Task: estimate the r2SCAN+rVV10 result for a ferroelectric Pca2_1 Hf$_{0.5}$Zr$_{0.5}$O$_{2}$(001) film sandwiched between Ti-terminated TiN(111) electrodes under short-circuit conditions (8-cation-layer single-domain film, chemically ordered alloy, rock-salt TiN electrodes strained to match it, abrupt interfaces, polarization relative to cubic fluorite, H-enriched top interface (1/2 atom added per outermost cation), polarized toward the bottom electrode) (remark: not checked against measurements; the film became distorted at an interface).
Answer: out-of-plane polarization in the film's middle as a share of the bulk's 89 %

Q: What does HSE06 ΔSCF give for a Hf atom (bonded to 6 O at 1.92 to 2.23 Å; 3.0 Å from the defect's centre; 5.9 Å into the amorphous HfO2 from the other interface) at interstitial H (charge +1; 4.7 Å into the amorphous HfO2 from the interface) in a stack of bilayer of a-HfO$_{2}$ on top of a-Al$_{2}$O$_{3}$ (remark: atoms' shifts narrowly missed their lab check; one small model of the interface; the frozen core made Hf's shifts 21% too large in test molecules)?
A: The core-level Hf 4f binding-energy shift (relative to the same atom without the defect) is 0.16 eV.

Task: estimate the binary-encounter-Bethe (BEB) theory on G0W0 levels//ωB97X-D3(BJ) result for gaseous [AlF3]2 (name: aluminium trifluoride dimer) (remark: not checked against measurements).
Answer: total electron-impact ionization cross section at 500 eV 6.41 Å² and total electron-impact ionization cross section at 1000 eV 4.09 Å²

Q: What does harmonic transition-state theory on optB88-vdW//rev-vdW-DF2 give for the reaction Ir(C2H4)2(Cp)* + O* → Ir(C2H4)2* + cyclo[CH(O)CHCHCHCH]* on Ir(111) precovered with 5.0 O per nm² (1.61 nm² cell) (remark: the same calculation in rev-vdW-DF2 missed its lab check on clean surfaces' barriers; the path may rise further; only an estimate, as no saddle converged; may be too fast, as any rise to the separated fragments isn't counted)?
A: The log10 of the forward rate constant in s⁻¹ (200 °C, per site at unit coverages) is -0.6, the log10 of the forward rate constant in s⁻¹ (300 °C, per site at unit coverages) is 1.9 and the log10 of the forward rate constant in s⁻¹ (400 °C, per site at unit coverages) is 3.6.

Task: estimate the rev-vdW-DF2 result for the reaction CH3CHCH* → CH3CCH* + H* on Al/Cu-terminated θ-CuAl2(101).
Answer: C-H distance in the transition state (breaking bond) 1.60 Å, magnitude of the transition state's imaginary frequency (rigid slab) 1113 cm-1, net Bader charge on the adsorbate in the transition state -1.47 e and zero-point correction to the forward barrier -0.19 eV

Task: estimate the r2SCAN result for Ga on Si's site at the C core of the basal 90° Shockley partial in SiC (space group P63mc) (4H polytype, Burgers vector 1/3⟨1-100⟩, line along ⟨11-20⟩, glide plane (0001), core structure: glide set, with the single-period reconstruction, one defect per 12.3 Å of line) (remark: this method missed its lab check in Si).
Answer: binding energy to the dislocation (positive if they attract, charge -1) 0.49 eV and binding energy to the dislocation (positive if they attract, charge 0) 0.81 eV

Q: What does r2SCAN ΔSCF give for a Ga atom (neighbours O at 1.82, 1.83, 1.87 and 1.89 Å; nearest metal Zn at 2.63 Å) in amorphous Ga-Zn oxide (Ga:Zn = 1:5) (defect-free, quenched sample 5) (remark: not checked against measurements; a learned potential made the glass)?
A: The core-level Ga 2p binding-energy shift (relative to its element's mean in the defect-free film) is 0.04 eV.

Task: estimate the HSE06 (relaxed in HSE06) + transition-state theory with r2SCAN prefactors result for F interstitial in amorphous In-Zn-O (In:Zn = 5:1) (site average) (remark: a learned potential made the glass; not checked against measurements; a lower hop is often missed; one hop doesn't show how mobile it is).
Answer: log10 of the lowest-barrier hop's rate per second (charge -1, F moves to another place, at 100 °C) -0.4, log10 of the lowest-barrier hop's rate per second (charge -1, F moves to another place, at 250 °C) 3.4 and log10 of the lowest-barrier hop's rate per second (charge -1, F moves to another place, at 400 °C) 5.5

Task: estimate the harmonic transition-state theory on r2SCAN+rVV10//rev-vdW-DF2 result for H transfer to the surface (Co(CH$_{2}$CHCH$_{2}$)(CO)$_{3}$* → Co(CH$_{2}$CHCH)(CO)$_{3}$* + H*) on the Si-terminated CoSi$_{2}$(111) slab with a preadsorbed Cl layer of 8.1 atoms nm⁻² (cell cross-section 1.49 nm^2) (remark: the same calculation in rev-vdW-DF2 missed its lab check on clean surfaces' barriers; the surface itself rearranges; the barrier may be too high, as the path starts above the reactants' lowest state; the layer rearranges into a higher form than its reference, and a lower one may exist; may be too fast, as any rise to the separated fragments isn't counted).
Answer: log10 of the forward rate constant in s⁻¹ (200 °C) -9.8, log10 of the forward rate constant in s⁻¹ (300 °C) -5.9 and log10 of the forward rate constant in s⁻¹ (400 °C) -3.2

Q: What does r2SCAN give for the 10 non-hydroxyl O atoms (those within 4 Å of the defect) at interstitial H (charge +1; as a hydroxyl; nearest metals Zn at 2.5 Å, Zn at 2.5 Å, In at 2.7 Å, In at 2.7 Å and In at 2.7 Å) in non-crystalline In–Ga–Zn oxide with [In]:[Ga]:[Zn] = 1:1:2 (remark: not checked against measurements; a learned potential made the glass; includes a lasting rearrangement of the glass; without the cell's charged background, about 0.2 eV higher per unit of positive charge)?
A: The mean initial-state O 1s binding-energy shift (relative to the same atoms without the defect) is 0.10 eV.

Q: What does optB88-vdW//rev-vdW-DF2 give for CH3CH(CH3)NCHCH3 adsorbed on Al-terminated Ni2Al3(10-11) (remark: the same calculation in rev-vdW-DF2 missed its lab check)?
A: The adsorption energy (negative if bound) is -2.36 eV and the formation energy (against CH4(g), NH3(g) and H2(g)) is 2.12 eV.

Task: estimate the PBEsol on HSE06 geometries result for N on B's site next to a vacancy of B in h-BN (space group P63/mmc) (at the measured lattice, charge +1, spin 1, about C2v symmetry).
Answer: net spin on all the B atoms 0.36 electrons and net spin on all the N atoms 1.64 electrons